First-principles data

Formula	Case	Theory	Remark	Result
bare TiN(100)	reaction Ru(tmm)(CO)3 → Ru(tmm)(CO)2* + CO* (Ru(tmm)(CO)3 = tricarbonyl(trimethylenemethane)ruthenium) at a full inhibitor layer of CF3C2H4SH (bound by CF3C2H4SH → C3H4SF3* + ½ H2; 5.6 per nm²), 1.78 nm² cell, gas at 10 Pa	transition-state theory on r²SCAN+rVV10	not checked against measurements; from a constrained structure, not a true saddle; the final products' energy is unknown; with estimated vibrations	log10(r_net / s⁻¹) per site at 150 °C, competing reactions neglected -98.7; log10(r_net / s⁻¹) per site at 250 °C, competing reactions neglected -80.3; log10(r_net / s⁻¹) per site at 350 °C, competing reactions neglected -67.8
amorphous HfO2 with 6.7 OH/nm²	reaction O-H* + HfCp(NMe2)3 → O-Hf(C5H5)(NMe2)2* + HNMe2 (HfCp(NMe2)3 = (cyclopentadienyl)tris(dimethylamido)hafnium) at a full inhibitor layer of 1,2,4-triazole (bound by triazole + OH* → C2H2N3* + H2O; 4.2 per nm²), 1.19 nm² surface unit cell	HSE06-D3(BJ)//r²SCAN+rVV10	not checked against measurements; a surface atom is drawn up, over an unknown barrier; one patch of a glass that a learned potential made	reaction energy to the adsorbed products, relative to the separated reactants -0.44 eV; net reaction energy with reactants and products at infinite separation 0.10 eV
Ru(0001)-(2×2)-O (0.25 ML, hcp sites)	MoO2Cl2 adsorbed on a full inhibitor layer of butanethiol (bound by BuSH → C4H9S* + ½ H2; 5.7 per nm²), less one molecule per cell,, 1.76 nm² surface unit cell	r²SCAN+rVV10	it binds more strongly between the inhibitors; the reference layer relaxed to a lower form	closest Mo···H contact, Mo of the molecule to H of an inhibitor 3.17 Å; height of the precursor Mo atom above the topmost heavy atom of the undisturbed layer 1.3 Å; net Bader charge of the adsorbed molecule -0.33 e
amorphous MoO3 with 4.1 OH per nm² (a model of molybdenum's native oxide), carrying the product of Mo(MeCp)(CO)2(NO) → Mo(MeCp)(CO)(NO)* + CO	reaction Mo(MeCp)(CO)(NO)* + H2 → MoH(CO)(NO)* + MeCpH, 1.46 nm² cell	optB88-vdW//r²SCAN+rVV10	not checked against measurements; a higher saddle may lie on the way; a lower path may exist; a spin crossing wasn't calculated; one patch of a glass that a learned potential made; the precursor's own reaction is doubtful	activation barrier from the adsorbed state 1.72 eV; transition-state energy relative to the separated reactants 1.62 eV
W(110) (clean surface)	reaction C9H13O3Si* + H2O → SiPh(OMe)3 + OH* at a full inhibitor layer of trimethoxy(phenyl)silane (bound by SiPh(OMe)3 → SiC9H13O3* + ½ H2; 1.3 per nm²), 1.48 nm² surface unit cell, gas-phase pressure of 10 Pa	transition-state theory on r²SCAN+rVV10	this method missed its lab check on layers' densities and losses; a higher saddle may lie on the way; crowded by its periodic images; includes a rearrangement of the surface; some of the layer's molecules broke further as it was packed	kB T² d ln k/dT for the reaction from the adsorbed state at 250 °C 0.75 eV; log10 A (s⁻¹), reaction from the adsorbed state, 250 °C 12.6; log10[k(250 °C)/s⁻¹] for the adsorbed precursor state reacting 5.4
amorphous SiO2 with 4.1 OH/nm²	reaction [C8H18O3P]* + Ru(tmm)(CO)3 → [C8H18O3P]Ru(tmm)(CO)2* + CO (Ru(tmm)(CO)3 = tricarbonyl(trimethylenemethane)ruthenium) at a full inhibitor layer of octylphosphonic acid (bound by OctPO3H2 + OH* → PC8H18O3* + H2O; 4.1 per nm²), less one molecule per cell,, 1.45 nm² surface unit cell	r²SCAN+rVV10	an unconfirmed saddle; one patch of a glass that a learned potential made; the reference layer relaxed to a lower form; the slab has a lower form	length of the reacting Ru–O bond in the transition-state structure 2.87 Å; length of the reacting Ru–C bond in the transition-state structure 2.92 Å
clean C54-TiSi2(001)	reaction Hf(MeCp)2Me(OMe) → Hf(MeCp)2Me* + OMe* (Hf(MeCp)2Me(OMe) = methoxo(methyl)bis(methylcyclopentadienyl)hafnium), 1.57 nm² surface unit cell	r²SCAN+rVV10	this method missed its lab check on barriers; the saddle may be that of another motion; the slab has a lower form	transition-state energy relative to the separated reactants -1.58 eV; maximum activation energy from any minimum along the reaction path 0.83 eV
a-Al2O3 surface covered with fluorine at 7.2 atoms/nm²	reaction [C6H7N]* + MoCl5 → [C6H7N]·MoCl5 at a full inhibitor layer of aniline (bound by aniline → aniline*; 0.9 per nm²), 1.11 nm² surface unit cell	r²SCAN+rVV10	not checked against measurements; one patch of a glass that a learned potential made; the slab has a lower form	transition-state energy relative to the separated reactants 0.17 eV; activation barrier from the adsorbed state 1.23 eV; reaction energy to the adsorbed products, relative to the separated reactants -0.56 eV; net reaction energy with reactants and products at infinite separation 0.95 eV
a-Si3N4 surface bearing 4.3 NH2 groups and 4.3 NH groups per nm²	reaction N-H* + Ni(dmap)2 → N-Ni(dmap)* + Hdmap (Ni(dmap)2 = bis(1-dimethylamino-2-propoxo)nickel), 2.33 nm² surface unit cell, gas-phase pressure of 10 Pa	transition-state theory on r²SCAN+rVV10	this method missed its lab check on sticking probabilities; a lower, reacted state exists; a structure isn't fully relaxed; its edge-sharing tetrahedra may be unusually reactive; its electronic state is in doubt; one patch of a glass that a learned potential made; the slab has a lower form	kB T² d ln k/dT for the reaction from the adsorbed state at 250 °C 1.16 eV; log10 A (s⁻¹), reaction from the adsorbed state, 250 °C 13.7; log10[k(250 °C)/s⁻¹] for the adsorbed precursor state reacting 2.5; log10 of the reverse rate constant in s⁻¹ at 250 °C 13.0; log10 of the probability of reaction per gas-surface collision at 250 °C -5.8
Mo(110) (clean surface)	reaction C3H8N* + H2 → NMe3 + H* at a full inhibitor layer of trimethylamine (bound by NMe3 → C3H8N* + ½ H2; 3.3 per nm²), 1.54 nm² surface unit cell	RPBE//r²SCAN+rVV10	r2SCAN+rVV10 missed its lab check on layers' densities and losses; the saddle may be that of another motion	activation barrier from the adsorbed state 0.45 eV; transition-state energy relative to the separated reactants 0.47 eV; maximum activation energy from any minimum along the reaction path 1.56 eV
bare Cu(111)	reaction HfCl4 → HfCl3* + Cl* at a full inhibitor layer of pinacolborane (bound by HBpin → BC6H12O2* + ½ H2; 2.7 per nm²), less one molecule per cell,, 1.48 nm² cell	r²SCAN+rVV10	an unconfirmed saddle; the inhibitors move aside, over an unknown barrier	Bader net atomic charge of the reacting Cu at the saddle point 0.05 e; Bader net atomic charge of the reacting Hf at the saddle point 2.17 e; Bader net atomic charge of the reacting Cl at the saddle point -0.60 e